Computed values

r2SCAN on HSE06 geometries run on alpha-quartz SiO₂, complex formed by the Na interstitial and Hf on the Si site (Naᵢ–Hf(Si)), charge 0, spin 1/2, about C1 symmetry, nucleus: Na with 6 O at 2.12 to 2.47 Å, part of the defect, 3.2 Å from the atom with the most spin (remark: this charge is never the stable one; the isotropic part lacks core polarization) finished: ²³Na Fermi contact term = 18.0 MHz, anisotropic ²³Na hyperfine constant b (A∥ = a + 2b) = 0.49 MHz
HSE06 run on periclase (MgO), complex formed by a Mg vacancy and Na on the Mg site (V(Mg)–Na(Mg)), charge 0, spin 3/2, about Cs symmetry, nucleus: Na with 6 O at 2.21 to 2.25 Å, part of the defect, 2.25 Å from the atom with the most spin (remark: the isotropic part lacks core polarization) finished: ²³Na Fermi contact term = -2.18 MHz, anisotropic ²³Na hyperfine constant b (A∥ = a + 2b) = -0.52 MHz